Simulation summary

| formula | functional | remark | log10 of the thermal desorption rate constant k_des in s⁻¹ at 200 °C | log10 of the thermal desorption rate constant k_des in s⁻¹ at 300 °C | log10 of the thermal desorption rate constant k_des in s⁻¹ at 400 °C |
|---|---|---|---|---|---|
| CO on Al-terminated γ-TiAl(110) | detailed balance with unit sticking on r2SCAN+rVV10//rev-vdW-DF2 | the same calculation in rev-vdW-DF2 missed its lab check on binding energies; the slab's lower magnetic state isn't used | -1.1 | 2.0 | 4.1 |